Simulation summary

DFT-HSE06 gives OsSbTe (#14) a theoretical smallest valence-to-conduction band separation at the same k-point of 1.91 eV.

DFT-r2SCAN gives NH$_{4}$Sn$_{2}$I$_{5}$ (#157) a volume per atom of 33.6 Å3/atom.